o-hafnia (Pca2_1), complex of a H interstitial and Hf-site Ti (H_i–Ti_Hf), charge 0, spin 1/2, about C1 symmetry, nucleus: Hf with 7 O at 2.04 to 2.23 Å, 3.32 Å from the atom with the most spin by r2SCAN on HSE06 geometries (remark: hardly checked against measurements for such a metal; the electron may be partly the host's own; the isotropic part lacks core polarization) => isotropic ¹⁷⁷Hf hyperfine coupling a 7.38 MHz, axial ¹⁷⁷Hf hyperfine coupling b (A∥ = a + 2b) -0.19 MHz